Simulation summary

Q: What does r²SCAN+rVV10 give for the band of the antisymmetric C-H stretch of CH3 bonded to C (2 modes per cell) at the reacting site after the step Ru(EtCp)2 → C14H17Ru* + H* (Ru(EtCp)2 dissociates at a C-H bond of an ethyl's CH3) on clean Ir(111) surface (supercell cross-section 1.0 nm²) (remark: not checked against measurements; the product may have lower forms)?
A: The IR intensity per cell with the field normal to the surface is 6.3 km/mol.

Q: What does HSE06 give for substitutional Mo on the Ta site in Aurivillius-phase SrBi₂Ta₂O₉ (Cmc2₁)?
A: The luminescence band width at 300 K for capture of a hole by the defect with charge 0 is 0.71 eV.

Task: estimate the rev-vdW-DF2//r²SCAN+rVV10 result for the reaction CH3* + H* → CH4(g) (recombinative desorption) at neighbouring atoms of two dimers in one row (Ge-CH3 and Ge-H) on otherwise H-covered Ge(001)-2×1 (2.56 nm² cell) (remark: not checked against measurements).
Answer: reaction energy ΔEr to the isolated products 0.87 eV, E_rxn, adsorbed final state, no desorption 0.74 eV and energy of desorption of the gaseous product 0.14 eV

Q: What does r2SCAN give for a complex of an O-site vacancy and substitutional Cu on the Zn site in ZnO (net spin moment: 1 μB for charge +2, 0 μB for charge +1) (remark: this method missed its lab check)?
A: The (2+/1+) defect level above the top of the valence band is 0.65 eV and the (2+/1+) defect level below the bottom of the conduction band is 0.61 eV.

Task: estimate the r²SCAN+rVV10 result for polar orthorhombic (Pca21) Hf0.25Zr0.75O2 with Ca on 6.25% of the cation sites and compensating vacancies on 3.12% of the O sites (stress-free, one quasi-random Zr23Hf7Ca2O62 cell).
Answer: effective CN of Ca 5.9, mean bond length at Ca sites 2.310 angstrom, effective CN of Zr 6.5, mean bond length at Zr sites 2.139 angstrom, effective CN of Hf 6.6 and mean bond length at Hf sites 2.125 angstrom

Q: What does HSE06 give for an As vacancy with added H near the interface of Al2O3 on In-terminated InAs(001) (2.0 Å into the InAs from interface 1, the upper cation-terminated (001) face of InAs against Al2O3) (remark: one site in one model; its depth differs with its charge; this method missed its lab check)?
A: The isotropic hyperfine coupling constant A_iso of the 115In nucleus with the most spin density, charge state -1 is 2048.2 MHz.

Q: What does HSE06 on r²SCAN geometries give for a Zn atom (bonded to 4 O; 3.27 Å from the defect) at interstitial H (charge -1; as a hydroxyl; nearest metals Zn at 2.6 Å, In at 2.6 Å, In at 2.9 Å, In at 2.9 Å and In at 3.0 Å) in amorphous In-Ga-Zn oxide (In:Ga:Zn = 2:1:2) (remark: such values missed their lab check; a learned potential made the glass; it may ionize in a larger cell; metals trap two of the electrons, and in HSE06 such forms are almost never as stable as charge +1)?
A: The ⁶⁷Zn quadrupolar coupling constant C_Q is -22.8 MHz.

Q: What does r2SCAN give for an In atom (bonded to 6 O at 2.10 to 2.36 Å) (the 2nd highest in coupling of 3 such) in amorphous oxide of In and Ga in the atomic ratio 3:1 (defect-free, melt-quenched sample 8) (remark: such values missed their lab check, which had only other elements; a learned potential made the glass)?
A: The ¹¹⁵In C_Q is -180 MHz and the quadrupolar asymmetry is 0.83.

Q: What does TASK on r²SCAN geometries give for AlN (P63mc) with Se on 6.25% of the N sites (3.0×10²¹ cm⁻³) (periodic array of neutral dopants, at the undoped r2SCAN lattice, no spin-orbit coupling) (remark: not checked against measurements; the structure may be peculiar to so small a cell)?
A: The valence-band shift ΔEv relative to the undoped crystal, aligned at the host cores is 0.058 eV, the spectral weight retained by the valence band edge is 89 %, the percentage contribution of selenium to the valence band maximum (VBM) is 11 % and the spin splitting at the top of the valence band (E_minority − E_majority) is 0.027 eV.

Q: What does PBEsol ΔSCF on r²SCAN geometries give for a Hf atom (bonded to 6 O at 2.03 to 2.37 Å and 1 H at 2.17 Å; bonded to the added H; 3.0 Å into the amorphous HfO2 from the electrode's outer plane) at H on O's site (1.3 Å outside the electrode's outer plane) in a stack of amorphous HfO₂ sandwiched between W(110) electrodes with 6.2 additional O atoms/nm² (remark: atoms' shifts narrowly missed their lab check; one small model of the interface; the stack has a lower, rebuilt form; a final state screened by an electron from the metal, up to 1 eV under the poorly screened one; the oxide's binding energies are probably too high)?
A: The Hf 4f XPS binding energy difference (solid vs. Fermi level minus gas-phase HfF₄ vs. vacuum level) is -8.94 eV.

Q: What does r²SCAN on HSE06 geometries give for a complex of substitutional O on the N site and substitutional Li on the Al site in AlN (charge 0, spin 1/2, about Cs symmetry, nucleus: O with 3 Al at 1.86 to 1.88 Å and 1 Li at 2.03 Å, part of the defect, 3.42 Å from the atom with the most spin) (remark: in a test radical the isotropic part was over 25% off the all-electron value)?
A: The isotropic hyperfine parameter a for ¹⁷O is -0.03 MHz and the uniaxial hyperfine constant b of the oxygen-17 nucleus (A∥ = a + 2b) is -0.61 MHz.

Task: estimate the r²SCAN-D4/SMD//B3LYP-D4 result for the rupture of the Si–N linkage of Si(NH₂)(OH)₂-NHSiH₃, a molecular model of silicon nitride, by HF together with HCl in aqueous medium (associative mechanism, 3 additional explicit waters, preformed etchant complex at 1 mol/L) (remark: this method missed its lab check; in ωB97M-V/SMD it lies below a neighboring minimum, so is no barrier from that side).
Answer: free energy of the hydrogen-transfer transition state TS2 with respect to the isolated reactants at 25 °C -57.4 kJ mol⁻¹